compound, symmetry, theory, remark, E_form [eV atom⁻¹], measured
ordered MgSe₀.₇₅Te₀.₂₅, #8, SCAN, doubtful: it includes the strain energy of another functional's geometry, -1.31, -
anatase hafnia, #141, PBEsol, -, -3.65, HfO2 (phase not stated): formation enthalpy -1136 kJ/mol
zirconium orthosilicate (ZrSiO₄), #115, PBEsol, -, -2.70, "ZrSiO4 (zircon, I41/amd): formation enthalpy -2033.4 kJ/mol (298 K)"
Ti₄HfCN₄, #160, PET-MAD-S 1.6 (machine-learned potential), -, -1.81, -